MoNbCN [C2/m, No. 12] was studied in r²SCAN, where its cell volume per atom equals 10.8 A^3/atom.